First-principles data

amorphous InGaZnO4 with a low mass density of 5.24 g cm⁻³, Zn atom (bonded to 4 O; 3.94 Å from the defect) at an O vacancy with one H 3.1 Å away (charge -1; as H on metal; the missing O was bonded to 1 In, 2 Ga and 1 Zn; the metals nearest to the vacant site are Zn at 1.6 Å, In at 2.0 Å, Ga at 2.3 Å, In at 3.2 Å and Ga at 3.4 Å) by HSE06 on r2SCAN geometries (remark: such values missed their lab check; a learned potential made the glass; it may ionize in a larger cell; metals trap two of the electrons, and in HSE06 such forms are almost never as stable as charge +1) -> ⁶⁷Zn C_Q 23.2 MHz
non-crystalline In–Ga–Zn oxide with [In]:[Ga]:[Zn] = 10:1:1, Zn atom (bonded to 4 O; 3.92 Å from the defect) at an O vacancy with one H 2.5 Å away (charge -1; as H on metal; the missing O was bonded to 2 In and 1 Ga; the metals nearest to the vacant site are In at 1.4 Å, Ga at 1.6 Å, In at 2.2 Å, In at 3.2 Å and In at 3.5 Å) by DFT (r2SCAN) (remark: such values missed their lab check; a learned potential made the glass; metals trap two of the electrons, and in HSE06 such forms are almost never as stable as charge +1) -> ⁶⁷Zn C_Q 16.5 MHz, quadrupole asymmetry parameter η 0.29
amorphous In-Zn oxide (In:Zn = 1:2), Zn atom (bonded to 4 O at 1.91 to 2.04 Å), defect-free, quenched sample 6 by HSE06 on r2SCAN geometries (remark: such values missed their lab check; a learned potential made the glass) -> ⁶⁷Zn C_Q 30.1 MHz
non-crystalline In–Ga–Zn oxide with [In]:[Ga]:[Zn] = 1:1:4, Zn atom (bonded to 4 O; 3.82 Å from the defect) at an O vacancy with one H 3.8 Å away (charge -1; as H on metal; the missing O was bonded to 1 In, 1 Ga and 2 Zn; the metals nearest to the vacant site are Zn at 1.6 Å, In at 1.6 Å, Zn at 2.1 Å, Zn at 2.4 Å and Ga at 2.9 Å) by LAK on r2SCAN geometries (remark: such values missed their lab check; a learned potential made the glass; it may ionize in a larger cell; metals trap two of the electrons, and in HSE06 such forms are almost never as stable as charge +1) -> ⁶⁷Zn C_Q -15.3 MHz
indium zinc oxide (amorphous, 1 In per 1 Zn), Zn atom (bonded to 5 O; to 4 O without the defect; 3.83 Å from the defect) at an O vacancy with one H 2.2 Å away (charge -1; as H on metal; the missing O was bonded to 2 In and 1 Zn; the metals nearest to the vacant site are Zn at 1.7 Å, In at 1.7 Å, In at 1.9 Å, Zn at 3.1 Å and Zn at 3.5 Å) by HSE06 on r2SCAN geometries (remark: such values missed their lab check; a learned potential made the glass; it may ionize in a larger cell; metals trap two of the electrons, and in HSE06 such forms are almost never as stable as charge +1) -> ⁶⁷Zn C_Q -40.0 MHz
non-crystalline In–Ga–Zn oxide with [In]:[Ga]:[Zn] = 3:2:1, Zn atom (bonded to 5 O; 3.55 Å from the defect) at an O vacancy (charge 0; the missing O was bonded to 1 In and 2 Ga; nearest metals Ga at 1.5 Å, Ga at 1.7 Å, In at 2.7 Å, Ga at 3.3 Å and Zn at 3.6 Å) by HSE06 on r2SCAN geometries (remark: such values missed their lab check; a learned potential made the glass) -> ⁶⁷Zn C_Q 25.5 MHz
non-crystalline In–Ga–Zn oxide with [In]:[Ga]:[Zn] = 3:1:2, Zn atom (bonded to 5 O; 3.69 Å from the defect) at an O vacancy holding two H (charge +2; as one H on metal and a hydroxyl; the missing O was bonded to 4 In; nearest metals In at 2.1 Å, In at 2.3 Å, In at 2.3 Å, In at 2.6 Å and Ga at 3.5 Å) by LAK on r2SCAN geometries (remark: such values missed their lab check; a learned potential made the glass) -> ⁶⁷Zn C_Q 18.6 MHz
gallium zinc oxide (amorphous, 1 Ga per 5 Zn), Zn atom (bonded to 4 O; 3.29 Å from the defect) at interstitial H (charge +1; as a hydroxyl; nearest metals Zn at 2.4 Å, Zn at 2.4 Å, Zn at 2.5 Å, Zn at 2.5 Å and Zn at 2.7 Å) by DFT (r2SCAN) (remark: such values missed their lab check; a learned potential made the glass; the sign means little, as η is near 1) -> ⁶⁷Zn C_Q -24.6 MHz, quadrupole asymmetry parameter η 0.92
amorphous In-Ga-Zn oxide (In:Ga:Zn = 2:1:3), Zn atom (bonded to 4 O; 2.48 Å from the defect) at interstitial H (charge -1; as a hydroxyl; nearest metals Zn at 2.5 Å, Zn at 2.6 Å, In at 2.8 Å, Ga at 3.0 Å and In at 3.2 Å) by DFT (r2SCAN) (remark: such values missed their lab check; a learned potential made the glass; it may ionize in a larger cell; metals trap two of the electrons, and in HSE06 such forms are almost never as stable as charge +1; includes a lasting rearrangement of the glass) -> ⁶⁷Zn C_Q 23.3 MHz, quadrupole asymmetry parameter η 0.56
gallium zinc oxide (amorphous, 1 Ga per 2 Zn), Zn atom (bonded to 4 O; 2.37 Å from the defect) at an O vacancy holding two H (charge +2; as one H on metal and a hydroxyl; the missing O was bonded to 2 Ga and 1 Zn; nearest metals Ga at 1.9 Å, Ga at 1.9 Å, Ga at 2.9 Å, Zn at 3.0 Å and Zn at 3.3 Å) by HSE06 on r2SCAN geometries (remark: such values missed their lab check; a learned potential made the glass) -> ⁶⁷Zn C_Q -16.5 MHz
indium zinc oxide (amorphous, 2 In per 1 Zn), Zn atom (bonded to 4 O; 2.61 Å from the defect) at interstitial H (charge -1; as a hydroxyl; nearest metals In at 2.4 Å, In at 2.5 Å, Zn at 2.6 Å, In at 2.7 Å and In at 2.8 Å) by DFT (r2SCAN) (remark: such values missed their lab check; a learned potential made the glass; it may ionize in a larger cell; metals trap two of the electrons, and in HSE06 such forms are almost never as stable as charge +1; includes a lasting rearrangement of the glass) -> ⁶⁷Zn C_Q 25.8 MHz, quadrupole asymmetry parameter η 0.53
non-crystalline In–Ga–Zn oxide with [In]:[Ga]:[Zn] = 2:1:2, Zn atom (bonded to 4 O; 2.49 Å from the defect) at interstitial H (charge +1; as a hydroxyl; nearest metals Zn at 2.4 Å, Zn at 2.5 Å, Zn at 2.5 Å, In at 2.6 Å and In at 3.0 Å) by DFT (r2SCAN) (remark: such values missed their lab check; a learned potential made the glass; includes a lasting rearrangement of the glass) -> ⁶⁷Zn C_Q -17.7 MHz, quadrupole asymmetry parameter η 0.06
non-crystalline In–Ga–Zn oxide with [In]:[Ga]:[Zn] = 1:4:1, Zn atom (bonded to 4 O; 3.74 Å from the defect) at an O vacancy with one H 3.1 Å away (charge -1; as H on metal; the missing O was bonded to 3 Ga; the metals nearest to the vacant site are Ga at 1.6 Å, Ga at 2.3 Å, Ga at 2.6 Å, Ga at 3.0 Å and Zn at 3.2 Å) by DFT (r2SCAN) (remark: such values missed their lab check; a learned potential made the glass; it may ionize in a larger cell; metals trap two of the electrons, and in HSE06 such forms are almost never as stable as charge +1; includes a lasting rearrangement of the glass) -> ⁶⁷Zn C_Q -29.2 MHz, quadrupole asymmetry parameter η 0.43
non-crystalline In–Ga–Zn oxide with [In]:[Ga]:[Zn] = 5:1:3, Zn atom (bonded to 4 O; 3.64 Å from the defect) at an O vacancy holding two H (charge 0; as two H on metals; the missing O was bonded to 2 In, 1 Ga and 1 Zn; nearest metals Zn at 2.1 Å, Ga at 2.1 Å, In at 2.2 Å, In at 2.3 Å and In at 3.4 Å) by DFT (r2SCAN) (remark: such values missed their lab check; a learned potential made the glass) -> ⁶⁷Zn C_Q -17.0 MHz, quadrupole asymmetry parameter η 0.55
indium zinc oxide (amorphous, 1 In per 5 Zn), Zn atom (bonded to 3 O and 1 H; to 4 O without the defect; 1.82 Å from the defect) at an O vacancy holding one H (charge -1; as H on metal; the missing O was bonded to 1 In and 3 Zn; nearest metals Zn at 1.8 Å, Zn at 2.0 Å, Zn at 2.2 Å, In at 2.7 Å and Zn at 3.0 Å) by LAK on r2SCAN geometries (remark: such values missed their lab check; a learned potential made the glass; it may ionize in a larger cell; metals trap two of the electrons, and in HSE06 such forms are almost never as stable as charge +1; includes a lasting rearrangement of the glass) -> ⁶⁷Zn C_Q 24.6 MHz
amorphous In-Ga-Zn oxide (In:Ga:Zn = 1:1:2), Zn atom (neighbours O at 1.97, 1.99 and 2.01 Å; H at 1.70 Å; nearest metal Zn at 2.60 Å; 1.7 Å from the defect) at an O vacancy with one H 4.8 Å away (charge -1; as H on metal; the missing O was bonded to 1 In and 2 Zn; the metals nearest to the vacant site are In at 1.4 Å, Zn at 2.0 Å, Zn at 2.5 Å, Zn at 3.1 Å and Zn at 3.3 Å) by LAK on r2SCAN geometries (remark: such values missed their lab check; a learned potential made the glass; metals trap two of the electrons, and in HSE06 such forms are almost never as stable as charge +1) -> ⁶⁷Zn C_Q -20.9 MHz, quadrupole asymmetry parameter η 0.59
non-crystalline In–Ga–Zn oxide with [In]:[Ga]:[Zn] = 1:3:6, Zn atom (bonded to 5 O at 2.04 to 2.25 Å), melt-quench model no. 6, without defects by HSE06 on r2SCAN geometries (remark: such values missed their lab check; a learned potential made the glass) -> ⁶⁷Zn C_Q 28.4 MHz
non-crystalline In–Ga–Zn oxide with [In]:[Ga]:[Zn] = 3:1:1, Zn atom (bonded to 4 O; 2.90 Å from the defect) at an O vacancy (charge +2; the missing O was bonded to 3 In and 1 Zn; nearest metals In at 2.2 Å, In at 2.4 Å, Zn at 2.7 Å, In at 2.7 Å and Zn at 2.9 Å) by DFT (r2SCAN) (remark: such values missed their lab check; a learned potential made the glass) -> ⁶⁷Zn C_Q 20.3 MHz, quadrupole asymmetry parameter η 0.77
indium zinc oxide (amorphous, 1 In per 3 Zn), Zn atom (bonded to 4 O; 3.99 Å from the defect) at an O vacancy (charge 0; the missing O was bonded to 2 In and 1 Zn; nearest metals In at 2.0 Å, In at 2.1 Å, Zn at 2.6 Å, Zn at 2.8 Å and Zn at 3.4 Å) by LAK on r2SCAN geometries (remark: such values missed their lab check; a learned potential made the glass; it may ionize in a larger cell) -> ⁶⁷Zn C_Q 20.4 MHz
gallium zinc oxide (amorphous, 1 Ga per 1 Zn), Zn atom (bonded to 4 O; 3.80 Å from the defect) at interstitial H (charge +1; as a hydroxyl; nearest metals Ga at 2.4 Å, Ga at 2.5 Å, Ga at 2.6 Å, Zn at 2.9 Å and Zn at 3.1 Å) by DFT (r2SCAN) (remark: such values missed their lab check; a learned potential made the glass; includes a lasting rearrangement of the glass; the sign means little, as η is near 1) -> ⁶⁷Zn C_Q -12.9 MHz, quadrupole asymmetry parameter η 0.99
gallium zinc oxide (amorphous, 2 Ga per 1 Zn), Zn atom (bonded to 5 O; 3.23 Å from the defect) at interstitial H (charge -1; as H on metal; nearest metals Ga at 1.6 Å, Zn at 2.5 Å, Zn at 3.0 Å, Zn at 3.1 Å and Zn at 3.2 Å) by HSE06 on r2SCAN geometries (remark: such values missed their lab check; a learned potential made the glass; usually not the lowest form at this charge) -> ⁶⁷Zn C_Q 17.3 MHz
non-crystalline In–Ga–Zn oxide with [In]:[Ga]:[Zn] = 5:1:6, Zn atom (bonded to 5 O; 2.40 Å from the defect) at an O vacancy (charge +2; the missing O was bonded to 2 In and 2 Zn; nearest metals Zn at 2.1 Å, In at 2.2 Å, In at 2.3 Å, Zn at 2.4 Å and Zn at 3.2 Å) by LAK on r2SCAN geometries (remark: such values missed their lab check; a learned potential made the glass; the sign means little, as η is near 1) -> ⁶⁷Zn C_Q -19.3 MHz
amorphous In-Ga-Zn oxide (In:Ga:Zn = 1:3:2), Zn atom (bonded to 4 O at 1.93 to 2.15 Å), defect-free, quenched sample 6 by DFT (r2SCAN) (remark: such values missed their lab check; a learned potential made the glass) -> ⁶⁷Zn C_Q -27.7 MHz, quadrupole asymmetry parameter η 0.43
non-crystalline In–Ga–Zn oxide with [In]:[Ga]:[Zn] = 4:2:3, Zn atom (bonded to 4 O; 3.96 Å from the defect) at an O vacancy with one H 2.7 Å away (charge -1; as H on metal; the missing O was bonded to 1 In, 1 Ga and 1 Zn; the metals nearest to the vacant site are Zn at 1.8 Å, In at 1.8 Å, In at 2.8 Å, In at 2.9 Å and Ga at 3.1 Å) by LAK on r2SCAN geometries (remark: such values missed their lab check; a learned potential made the glass; metals trap two of the electrons, and in HSE06 such forms are almost never as stable as charge +1) -> ⁶⁷Zn C_Q 16.2 MHz
gallium zinc oxide (amorphous, 5 Ga per 1 Zn), Zn atom (bonded to 5 O; to 4 O without the defect; 2.47 Å from the defect) at interstitial H (charge -1; as a hydroxyl; nearest metals Zn at 2.5 Å, Ga at 2.5 Å, Zn at 2.6 Å, Ga at 2.8 Å and Ga at 3.0 Å) by LAK on r2SCAN geometries (remark: such values missed their lab check; a learned potential made the glass; metals trap two of the electrons) -> ⁶⁷Zn C_Q 20.4 MHz
amorphous In-Ga-Zn oxide (In:Ga:Zn = 2:3:1), Zn atom (bonded to 3 O and 1 H; to 4 O without the defect; 1.69 Å from the defect) at interstitial H (charge -1; as H on metal; nearest metals Ga at 1.7 Å, Zn at 1.7 Å, Ga at 2.5 Å, In at 3.5 Å and In at 3.6 Å) by LAK on r2SCAN geometries (remark: such values missed their lab check; a learned potential made the glass; usually not the lowest form at this charge; includes a lasting rearrangement of the glass) -> ⁶⁷Zn C_Q -17.0 MHz